Computed values

When an O atom (bonded to 2 Ga and 1 Zn; 3.82 Å from the defect) at interstitial H (charge +1; as a hydroxyl; nearest metals Zn at 2.3 Å, Zn at 2.4 Å, Zn at 2.4 Å, Zn at 2.6 Å and Ga at 3.6 Å) in amorphous Ga-Zn-O with Ga:Zn = 1:1 is calculated with HSE06 on r²SCAN geometries (remark: such values missed their lab check; a learned potential made the glass), the NQCC C_Q for ¹⁷O is 5.32 MHz.
We ran HSE06 on r²SCAN geometries on an O atom (bonded to 3 Zn; 2.82 Å from the defect) at an O vacancy holding one H (charge +1; as H on metal; the missing O was bonded to 1 Ga and 3 Zn; nearest metals Ga at 1.8 Å, Zn at 2.0 Å, Zn at 2.5 Å, Zn at 2.7 Å and Ga at 3.2 Å) in amorphous Ga-Zn oxide (Ga:Zn = 1:5) (remark: such values missed their lab check; a learned potential made the glass) and found that its NQCC C_Q for ¹⁷O is 3.76 MHz.
When an O atom (bonded to 2 In and 1 Zn; 3.36 Å from the defect) at interstitial H (charge +1; as a hydroxyl; nearest metals In at 2.6 Å, In at 2.7 Å, Ga at 2.7 Å, In at 2.8 Å and In at 3.0 Å) in amorphous In-Ga-Zn-O (In:Ga:Zn = 2:1:2) is calculated with LAK on r²SCAN geometries (remark: such values missed their lab check; a learned potential made the glass), the NQCC C_Q for ¹⁷O is 4.58 MHz.
When an O atom (bonded to 1 In and 3 Zn at 1.98 to 2.27 Å) in amorphous In-Zn-O with In:Zn = 1:3 (defect-free, melt-quenched sample 5) is calculated with LAK on r²SCAN geometries (remark: such values missed their lab check; a learned potential made the glass), the NQCC C_Q for ¹⁷O is -2.09 MHz.
We ran HSE06 on r²SCAN geometries on an O atom (bonded to 3 In and 1 Zn; 3.69 Å from the defect) at an O vacancy holding one H (charge -1; as H on metal; the missing O was bonded to 1 In, 1 Ga and 1 Zn; nearest metals In at 1.8 Å, Zn at 2.1 Å, Ga at 2.3 Å, In at 3.2 Å and In at 3.3 Å) in amorphous In-Ga-Zn-O (In:Ga:Zn = 2:3:1) (remark: such values missed their lab check; a learned potential made the glass; it may ionize in a larger cell; metals trap two of the electrons, and in HSE06 such forms are almost never as stable as charge +1; includes a lasting rearrangement of the glass) and found that its NQCC C_Q for ¹⁷O is -3.95 MHz.
We ran HSE06 on r²SCAN geometries on an O atom (bonded to 3 In and 1 Ga; 3.34 Å from the defect) at interstitial H (charge +1; as a hydroxyl; nearest metals In at 2.6 Å, In at 2.6 Å, In at 3.0 Å, In at 3.4 Å and In at 3.4 Å) in amorphous In-Ga-O with In:Ga = 1:1 (remark: such values missed their lab check; a learned potential made the glass; the sign means little, as η is near 1) and found that its NQCC C_Q for ¹⁷O is 2.63 MHz.
We ran LAK on r²SCAN geometries on an O atom (bonded to 3 Ga at 1.83 to 2.02 Å) in amorphous In-Ga-O with In:Ga = 1:5 (defect-free, melt-quenched sample 6) (remark: such values missed their lab check; a learned potential made the glass) and found that its NQCC C_Q for ¹⁷O is 3.89 MHz.
When an O atom (bonded to 1 In and 3 Zn; 2.91 Å from the defect) at an O vacancy holding one H (charge -1; as H on metal; the missing O was bonded to 1 Ga and 2 Zn; nearest metals Zn at 1.2 Å, Zn at 1.8 Å, Ga at 1.9 Å, Zn at 3.3 Å and Ga at 3.8 Å) in low-density non-crystalline InGaZnO4 (mass density 5.53 g/cm³) is calculated with HSE06 on r²SCAN geometries (remark: such values missed their lab check; a learned potential made the glass; it may ionize in a larger cell; metals trap two of the electrons, and in HSE06 such forms are almost never as stable as charge +1), the NQCC C_Q for ¹⁷O is 1.79 MHz.
When an O atom (bonded to 1 In, 1 Ga and 1 Zn; to 2 In, 1 Ga and 1 Zn without the defect; 2.83 Å from the defect) at interstitial H (charge -1; as a hydroxyl; nearest metals Zn at 2.3 Å, In at 2.6 Å, Ga at 2.8 Å, In at 2.9 Å and Zn at 3.0 Å) in amorphous In-Ga-Zn-O (In:Ga:Zn = 5:1:3) is calculated with r2SCAN meta-GGA (remark: such values missed their lab check; a learned potential made the glass; it may ionize in a larger cell; metals trap two of the electrons, and in HSE06 such forms are almost never as stable as charge +1), the NQCC C_Q for ¹⁷O is 5.25 MHz and the EFG tensor asymmetry is 0.07.
We ran HSE06 on r²SCAN geometries on an O atom (bonded to 1 In and 3 Ga; to 1 In and 2 Ga without the defect; 3.33 Å from the defect) at an O vacancy (charge +2; the missing O was bonded to 3 Ga; nearest metals Ga at 1.9 Å, Ga at 2.2 Å, Ga at 2.6 Å, In at 2.8 Å and Ga at 3.1 Å) in amorphous In-Ga-O with In:Ga = 1:2 (remark: such values missed their lab check; a learned potential made the glass; includes a lasting rearrangement of the glass; the sign means little, as η is near 1) and found that its NQCC C_Q for ¹⁷O is -1.85 MHz.
When an O atom (bonded to 2 In and 2 Zn at 2.06 to 2.33 Å) in amorphous In-Ga-Zn-O (In:Ga:Zn = 1:1:2) (defect-free, melt-quenched sample 7) is calculated with r²SCAN with semicore states (remark: such values missed their lab check; a learned potential made the glass), the NQCC C_Q for ¹⁷O is -2.21 MHz.
We ran LAK on r²SCAN geometries on an O atom (bonded to 1 Ga and 3 Zn; 3.60 Å from the defect) at an O vacancy (charge 0; the missing O was bonded to 2 Ga and 1 Zn; nearest metals Zn at 1.5 Å, Ga at 1.9 Å, Ga at 2.4 Å, Zn at 3.2 Å and Zn at 3.4 Å) in amorphous Ga-Zn-O with Ga:Zn = 1:2 (remark: such values missed their lab check; a learned potential made the glass) and found that its NQCC C_Q for ¹⁷O is 3.27 MHz.
When an O atom (bonded to 1 In, 1 Ga and 1 Zn; 3.99 Å from the defect) at interstitial H (charge -1; as H on metal; nearest metals Zn at 1.7 Å, In at 1.9 Å, Zn at 2.9 Å, Zn at 3.4 Å and Ga at 3.5 Å) in amorphous In-Ga-Zn-O (In:Ga:Zn = 2:1:3) is calculated with HSE06 on r²SCAN geometries (remark: such values missed their lab check; a learned potential made the glass; usually not the lowest form at this charge; includes a lasting rearrangement of the glass), the NQCC C_Q for ¹⁷O is 4.79 MHz.
We ran LAK on r²SCAN geometries on an O atom (bonded to 4 Ga at 1.83 to 2.31 Å) in amorphous Ga2O3 (a-Ga2O3) (defect-free, melt-quenched sample 5) (remark: such values missed their lab check; a learned potential made the glass) and found that its NQCC C_Q for ¹⁷O is -3.16 MHz.
We ran HSE06 on r²SCAN geometries on an O atom (bonded to 2 Ga and 1 Zn; to 2 Ga without the defect; 3.61 Å from the defect) at an O vacancy holding two H (charge +2; as one H on metal and a hydroxyl; the missing O was bonded to 2 Ga and 1 Zn; nearest metals Ga at 1.8 Å, Ga at 1.9 Å, Zn at 3.2 Å, Ga at 3.4 Å and Ga at 3.5 Å) in amorphous Ga-Zn-O with Ga:Zn = 2:1 (remark: such values missed their lab check; a learned potential made the glass) and found that its NQCC C_Q for ¹⁷O is 6.49 MHz.
When an O atom (bonded to 2 In and 1 Ga; 3.68 Å from the defect) at an O vacancy holding two H (charge +2; as one H on metal and a hydroxyl; the missing O was bonded to 2 In and 1 Ga; nearest metals Ga at 1.9 Å, In at 2.2 Å, In at 2.2 Å, In at 3.4 Å and In at 3.7 Å) in amorphous In-Ga-O with In:Ga = 2:1 is calculated with HSE06 on r²SCAN geometries (remark: such values missed their lab check; a learned potential made the glass), the NQCC C_Q for ¹⁷O is 6.06 MHz.